Calculated properties

formula & symmetry & case & theory & remark & result & observed \\
\hline
Al3B3As4Sb2 & P3m1 & - & DFT-PBEsol & - & bulk modulus 81 GPa & - \\
Co3Ti & C2/m & hafnium substitutional on titanium (site 1 of 2), 1 in 9 & DFT-r2SCAN & doubtful & N(E) within ~0.4 eV of EF 0.862 states/eV per atom; spin polarisation near the Fermi level -74.89 %; cell spin magnetic moment 26.87 μ_B; highest spin moment of any atom 1.506 μ_B & - \\
SnCaSr & - & (110)-oriented film, about 11 Å thick, with Mg for the outermost Ca & DFT-HSE06 & - & calculated VBM–CBM gap 0.75 eV & - \\
Al5Cu3Ru2 & C2/m & - & r²SCAN+SOC & - & calculated VBM–CBM gap 0.00 eV & - \\
Tl2ReCl6 & Fm-3m & Cd substituting for Tl, 1 in 8 & r²SCAN+rVV10 & not the ground state; doubtful: the cell's symmetry or starting geometry may have kept it from a lower structure & calculated widest DOS gap near the Fermi level EF 0.917 eV; calculated energy gap between occupied and unoccupied states 0.917 eV & - \\
Pt7Sc & Fm-3m & - & r²SCAN+rVV10 & - & N(E) within ~0.4 eV of EF 0.890 states/eV per atom & - \\
FeAl5 & P21/m & neutral Fe interstitial, 36-atom cell, Fe-rich & DFT-r2SCAN & - & defect formation energy 1.13 eV & - \\
zinc-blende InP & F-43m & - & DFT-HSE06 & - & calculated widest DOS gap near the Fermi level EF 1.375 eV; calculated energy gap between occupied and unoccupied states 1.375 eV & band gap = 1.35 eV (cubic (-43m)) \\
AlN & Fm-3m & boron substitutional on aluminum, 1 in 16 & DFT-HSE06 & doubtful: it includes the strain energy of another functional's geometry & substitution energy E_sub 3.48 eV & - \\
InZnAgSe3 (010) surface & Cm & 4.1 Å film & DFT-HSE06 & - & surface energy 0.24 J m-2 & - \\
ordered MgSn0.5Ge0.5N2 & Pc & copper substitutional on magnesium (site 1 of 2), 12.5% Cu & PBEsol+D3(BJ) & - & cell spin magnetic moment 1 μ_B; highest spin moment of any atom 0.445 μ_B & - \\
ordered Ba0.5Sr1.5Ca2Bi2S & Amm2 & - & DFT-HSE06 & - & mean atomic volume 34.7 Å^3/atom & - \\